First-principles data

With DFT (LDA), we obtain for KNaP₂Zn₂ (space group P4mm, No. 99) a volume per atom of 20 Å^3/atom.